Calculated properties

At the SevenNet-0+D3(BJ) (machine-learned potential) level, Sb4OSe4Te (Cm) (-1% biaxial strain in the (100) plane) shows an energy relative to the unstrained cell of 0.974 meV/atom and a mean in-plane stress, positive in tension of -0.601 GPa.

At the PET-OMat-S (machine-learned potential) level, NiAl2O4 spinel (+0.75% uniaxial strain along [110]) shows an energy relative to the unstrained cell of 0.313 meV/atom and a uniaxial stress, positive in tension of 1.462 GPa.

According to DFT (LDA), monoclinic Cu2SnS3 (-0.8% uniaxial strain along [010]) has an energy relative to the unstrained cell of 0.336 meV/atom and a uniaxial stress, positive in tension of -0.705 GPa.

At the DFT-PBE level, HfTiO4 (Pc) (+0.5% uniaxial strain along [100]) shows an energy relative to the unstrained cell of 0.186 meV/atom and a uniaxial stress, positive in tension of 1.284 GPa.

At the DFT-PBE level, K2AuAs (Cmcm) (+1% biaxial strain in the (001) plane) shows an energy relative to the unstrained cell of 0.867 meV/atom and a mean in-plane stress, positive in tension of 0.437 GPa.

According to rigid-ion Morse (force field), MgZnO2 (Pm) (-0.5% biaxial strain in the (001) plane) has an energy relative to the unstrained cell of 0.553 meV/atom and a mean in-plane stress, positive in tension of -1.906 GPa.

At the PET-OMat-S (machine-learned potential) level, TiSiC2 (P3m1) (+2% biaxial strain in the (0001) plane, other dimensions held) shows an energy relative to the unstrained cell of 12.31 meV/atom and a mean in-plane stress, positive in tension of 7.900 GPa.

At the DFT-PBEsol level, BaCaTi2O6 (P4/mmm) (+1% biaxial strain in the (001) plane) shows an energy relative to the unstrained cell of 2.769 meV/atom and a mean in-plane stress, positive in tension of 3.650 GPa.

According to rigid-ion Morse (force field), SnGeO4 (Cmmm) (+2.4% uniaxial strain along [010], other dimensions held) has an energy relative to the unstrained cell of 8.644 meV/atom and a uniaxial stress, positive in tension of 10.44 GPa.

At the DFT-PBE level, Mg2CdZnO4 (P4/mmm) (+2% biaxial strain in the (110) plane) shows an energy relative to the unstrained cell of 8.181 meV/atom and a mean in-plane stress, positive in tension of 5.607 GPa.

According to MACE-MPA-0 (machine-learned potential), W3MoC4 (Imm2) (-1.5% uniaxial strain along [100]) has an energy relative to the unstrained cell of 4.525 meV/atom and a uniaxial stress, positive in tension of -9.530 GPa.

At the PET-OMat-S (machine-learned potential) level, GaAlN2 (P3m1) (+2.4% biaxial strain in the (0001) plane) shows an energy relative to the unstrained cell of 16.19 meV/atom and a mean in-plane stress, positive in tension of 9.291 GPa.